Task: estimate the RPBE//rev-vdW-DF2 result for CH3C(O)CHC(CH2)O* → CH2C(O)CHC(CH2)O* + H* on Pt(111).
Answer: intrinsic activation energy of the surface step, from the adsorbed reactant 1.20 eV

Q: What does RPBE on rescaled rev-vdW-DF2 geometries give for one Mo atom in Pd(100) (substitutional site, top surface layer) (remark: the same calculation in rev-vdW-DF2 missed its lab check on pure metals)?
A: The substitutional formation energy E_form (Mo supplied by solid molybdenum, Pd removed to solid palladium) is -0.17 eV and the impurity segregation energy, E(this site) − E(same site type 3.9 Å deep) is 0.98 eV.

Task: estimate the transition-state theory on optB88-vdW//r²SCAN+rVV10 result for the reaction TiCl4 → TiCl3* + Cl* on clean TiN (100) facet (1.16 nm² periodic slab, gas held at 10 Pa) (remark: r2SCAN+rVV10 missed its lab check on sticking probabilities; a structure isn't fully relaxed; the path was followed in a higher electronic state; the product can fall back, so it assumes a further step that takes 1 s).
Answer: log10 of the site-normalised net rate (s⁻¹) at 150 °C, parallel reactions not considered -11.1, log10 of the site-normalised net rate (s⁻¹) at 250 °C, parallel reactions not considered -8.7, log10 of the site-normalised net rate (s⁻¹) at 350 °C, parallel reactions not considered -7.1 and log10 of the site-normalised net rate (s⁻¹) at 450 °C, parallel reactions not considered -6.0

Q: What does DFT-r2SCAN give for an In atom (bonded to 6 O; 3.79 Å from the defect) at an O vacancy holding one H (charge -1; as H on metal; the missing O was bonded to 2 In and 2 Ga; nearest metals In at 2.0 Å, In at 2.3 Å, Ga at 2.3 Å, Ga at 2.3 Å and In at 2.9 Å) in amorphous In-Ga-Zn oxide (In:Ga:Zn = 3:2:1) (remark: not checked against measurements; a learned potential made the glass; it may ionize in a larger cell; metals trap two of the electrons, and in HSE06 such forms are almost never as stable as charge +1; without the cell's charged background, about 0.2 eV higher per unit of positive charge; with the core hole its sign may differ)?
A: The initial-state chemical shift of the In 1s binding energy from its mean in the defect-free film is 0.14 eV and the In 1s BE shift (initial state only, same atom, defective minus pristine) is -0.06 eV.

Q: What does HSE06 + transition-state theory with a kT/h prefactor give for an O vacancy near the interface of amorphous Al2O3 on amorphous InGa3Zn2O8 (1.7 Å into the amorphous InGa3Zn2O8 from interface 2, total charge +1, reaction: H in the O vacancy → the vacancy + H on a nearby anion) (remark: one path at one site in one model; an end point may not be fully relaxed; the path dips below its end; not checked against measurements)?
A: The base-10 logarithm of the reverse rate constant (s⁻¹) including zero-point energy at 125 °C is -5.0 and the base-10 logarithm of the reverse rate constant (s⁻¹) including zero-point energy at 400 °C is 2.5.

Q: What does transition-state theory on ωB97M-V//r²SCAN+rVV10 give for the reaction O-H* + Ru(tmm)(CO)3 → O-Ru(CO)3(tmm·H)* (Ru(tmm)(CO)3 = tricarbonyl(trimethylenemethane)ruthenium) on a-HfO2 with an OH site density of 6.7 sites/nm² (1.19 nm² periodic slab, gas held at 10 Pa) (remark: r2SCAN+rVV10 missed its lab check on sticking probabilities; one patch of a glass that a learned potential made; the product can fall back, so it assumes a further step that takes 1 s)?
A: The log10 of the site-normalised net rate (s⁻¹) at 150 °C, parallel reactions not considered is -8.9, the log10 of the site-normalised net rate (s⁻¹) at 250 °C, parallel reactions not considered is -8.9, the log10 of the site-normalised net rate (s⁻¹) at 350 °C, parallel reactions not considered is -9.8 and the log10 of the site-normalised net rate (s⁻¹) at 450 °C, parallel reactions not considered is -10.4.

Task: estimate the DFT-HSE06 result for polar orthorhombic (Pca21) Hf0.5Zr0.5O2 with Dy on 6.25% of the cation sites and compensating vacancies on 1.56% of the O sites (stress-free, one quasi-random Hf15Zr15Dy2O63 cell) (remark: not checked against measurements; 4f levels left out).
Answer: calculated Eg (counting any defect levels) 4.95 eV

Q: What does r²SCAN ΔSCF on HSE06 geometries give for an N atom (bonded to 1 Al at 1.81 Å and 2 Ga at 1.85 Å; 3.7 Å from the defect's centre; 1.0 Å into the Al0.25Ga0.75N from the interface at the N face (000-1) of Al0.25Ga0.75N) at an N vacancy (charge -1; 2.3 Å into the amorphous Si3N4 from the interface at the N face (000-1) of Al0.25Ga0.75N) in a stack of Si3N4 on polar Al0.25Ga0.75N surfaces (remark: atoms' shifts narrowly missed their lab check; one small model of the interface; includes a wider rearrangement of the stack; a bond of the stack has broken)?
A: The N 1s CLS vs. the same atom with the defect absent is -2.74 eV.